## *CH₂CHCH₂ → *CH₂CCH₂ + *H over Pt(111)
r2SCAN+rVV10//rev-vdW-DF2 results
remark: not checked against measurements
reaction energy E_rxn, non-interacting separate adsorbates: 0.05 eV

## surface step CH₂CCH(CH₂)O* + O* → CH₂CH(O)CCH* + OH* on the (100) face of rhodium
optB88-vdW//rev-vdW-DF2 results
remark: not checked against measurements
reaction energy E_rxn, non-interacting separate adsorbates: -0.39 eV

## Si₃H₈(ads) → SiH₃SiH₂SiH₂(ads) + H(ads) on Si-terminated IrSi(011), axes b < a < c, at an Si precoverage of 7.6 nm⁻², slab cell with a surface area of 1.57 nm²
r2SCAN+rVV10//rev-vdW-DF2 results
remark: not checked against measurements
reaction energy E_rxn, non-interacting separate adsorbates: -1.27 eV

## conversion of surface-bound N₂H₄ to surface-bound NH₂NH and one H adatom on Ir(211) with acac preadsorbed at an areal density of 1.6 nm⁻², 1.82 nm² cell, acac: acetylacetonate
rev-vdW-DF2 results
remark: not checked against measurements; the layer rearranges into a higher form than its reference, and a lower one may exist; the layer has a lower arrangement that the search missed; the search may have missed a lower arrangement of the layer
reaction energy E_rxn, non-interacting separate adsorbates: -0.30 eV

## the reaction CH3N(CH)CH2CH2N(CH3)CH3* → CH3N(CH3)CH2CH2NCH3* + CH* on Al-terminated Ni2Al3(10-11)
RPBE//rev-vdW-DF2 results
remark: not checked against measurements
reaction energy E_rxn, non-interacting separate adsorbates: -1.75 eV

## low-cristobalite SiO₂(101) with 4.9 single silanol groups per square nanometre, reaction O-AlEt2* + OH → O-AlEt(OH)* + Et (ligand's substitution by a radical; following O-H* + AlEt3 → O-AlEt2* + C2H6; the grafted Al is bonded to one O and one OH of the surface), in-plane supercell area 1.63 nm²
r2SCAN+rVV10 results
remark: not checked against measurements
E(separated products) − E(separated reactants): -2.55 eV
energy of the separated products relative to the separated reactants, at the best site found: -2.77 eV
energy of the adsorbed products relative to the separated reactants, before desorption: -2.87 eV
energy of desorption of the gaseous product: 0.32 eV

## W(110) clean surface, reaction F* + SiF3* → SiF4 (ligand's removal by a reducing agent's fragment; following SiF4 → SiF3* + F*; the grafted Si is bonded to three W of the surface), in-plane supercell area 1.13 nm²
r2SCAN+rVV10 results
remark: not checked against measurements
energy of reaction to the separated products: 1.34 eV
ΔE_rxn (adsorbed products, before desorption): 0.41 eV
energy of desorption of the gaseous product: 0.92 eV

## the reaction cyclo[CH2CH2CH2CH2CH]* → cyclo[CH2CH2CH2CHCH]* + H* on Al-terminated NiAl(100)
RPBE//rev-vdW-DF2 results
remark: not checked against measurements
reaction energy E_rxn, non-interacting separate adsorbates: -0.27 eV